Simulation summary

optB88-vdW//rev-vdW-DF2 run on CH₃CH₂CH₂(a) → CH₃CHCH₂(a) + H(a) on HfN(100)-Hf/N (remark: not checked against measurements) finished: ΔE of reaction with adsorbates at infinite separation = 0.21 eV
r2SCAN+rVV10 run on Si(100)-(2×1) slab fully Cl-capped at the dimers, one Cl per dimer atom, etch step (*Si)2(*SiCl)CCl + Cl(g) → (*Si)(*SiCl)CCl2 + *Si• (Cl• breaking the C-Si back bond, from the C side; C in place of the reacting Si atom), 1.18 nm² surface cell (remark: not checked against measurements; other bonds change too; without the halogen atom's spin-orbit coupling) finished: energy of the product relative to the separated reactants = -1.40 eV
r2SCAN+rVV10 run on Ru(10-10) with 4.4 F per nm² on its terrace, etch step *RuF4 + *F → RuF5(g) (the Ru is an adatom, and takes F from the terrace), 0.92 nm² cell (remark: not checked against measurements; its electronic state is in doubt; other bonds change too; r2SCAN+rVV10's magnetism here may be an artefact) finished: ΔE_r for forming the adsorbed products, before they desorb = 0.16 eV
optB88-vdW//rev-vdW-DF2 run on reaction TaCpN* → Ta(Cp)* + N* on N-terminated ε-TaN(10-11) (remark: this method puts whole depositions too far uphill) finished: ΔE of reaction with adsorbates at infinite separation = 0.66 eV
RPBE//rev-vdW-DF2 run on reaction of adsorbed SiH₄ with adsorbed Br to give adsorbed SiH₃ and HBr on the Si-terminated hexagonal MoSi₂(101̄1) surface (remark: not checked against measurements; the surface itself rearranges) finished: ΔE of reaction with adsorbates at infinite separation = 0.60 eV
optB88-vdW//rev-vdW-DF2 run on the reaction Zr(CH3)2Cp2* → Zr(CH3)2(Cp)* + (Cp)* on Al-terminated D023-ZrAl3(110) (remark: this method puts whole depositions too far uphill) finished: ΔE of reaction with adsorbates at infinite separation = -0.67 eV
RPBE//r2SCAN+rVV10 run on Ge(111), with one H on each top Ge atom, etch step (*Ge)SiF3 + HF(g) + H2O(g) → *GeH + H2O(g) + SiF4(g) (HF breaking the last Si-Ge back bond, with H2O as the proton's relay), 1.25 nm² cell (remark: not checked against measurements; other bonds change too) finished: E(separated products) − E(separated reactants) = -1.13 eV, final-state energy relative to the separated reactants (products still adsorbed) = -1.03 eV, combined desorption energy of the two volatile products = -0.10 eV
rev-vdW-DF2 on r2SCAN+rVV10 geometries run on amorphous SiOCN with 11 at.% H (Si₄₀O₄₀N₁₈C₁₀H₁₄ model), reaction Si-O + H2S → Si-SH + H-O of one molecule with one Si-O bond, at one 1.68 Å bond picked for a low product, with the attacked Si bonded to 2 O, 1 N and 1 C, and the leaving O to 2 Si at an angle of 153° to the bond (remark: the same calculation in r2SCAN+rVV10 missed its lab check on reaction energies; the glass is a bond-switching model) finished: reaction energy ΔE referenced to the isolated molecule and the bare glass, negative if favorable = 0.02 eV
rev-vdW-DF2 run on CH₃OH* dissociation into CH₃* and OH* on Cl-precovered Mo(110) (8.9 Cl/nm²), surface cell area 1.12 nm² (remark: not checked against measurements; the layer rearranges into a higher form than its reference, and a lower one may exist) finished: ΔE of reaction with adsorbates at infinite separation = -0.34 eV
r2SCAN+rVV10//rev-vdW-DF2 run on dissociation of adsorbed HCHO into adsorbed CH₂ and O on Cl-precovered Ir(111) (7.8 Cl atoms per nm²), surface cell area 1.03 nm² (remark: not checked against measurements; the layer rearranges into a higher form than its reference, and a lower one may exist; an adsorbed state may be short-lived; the search may have missed a lower arrangement of the layer) finished: ΔE of reaction with adsorbates at infinite separation = 0.74 eV
r2SCAN+rVV10 run on otherwise clean AlN(101̄0) surface, reaction SiH3* → SiH2* + H* (decomposition of an adsorbed fragment; the group's H moves to a surface Al atom that is three or more bonds from its site, and its Si atom bonds to a surface N atom that is two bonds from its site) at two bonded surface atoms (Al-H and N-SiH3), 1.23 nm² supercell (remark: not checked against measurements) finished: energy change of the reaction = 1.00 eV
r2SCAN+rVV10//rev-vdW-DF2 run on SiI₂CH₃* decomposition to SiICH₃* + I* on the Si termination of C49-TiSi₂(021) in the a < c < b cell setting (remark: not checked against measurements) finished: ΔE of reaction with adsorbates at infinite separation = -0.87 eV